ZrVB2 in Amm2 was studied in r2SCAN, where its partial DOS of Zr 4d states at EF per eV and Zr atom equals 0.44, its partial DOS of V 3d states at EF per eV and V atom equals 0.75 and its partial DOS of B 2p states at EF per eV and B atom equals 0.055.

hexagonal TaRhZn in P6_3/mmc was studied in r2SCAN, where its partial DOS of Ta 5d states at EF per eV and Ta atom equals 1.05, its partial DOS of Rh 4d states at EF per eV and Rh atom equals 0.53 and its partial DOS of Zn 3d states at EF per eV and Zn atom equals 0.013.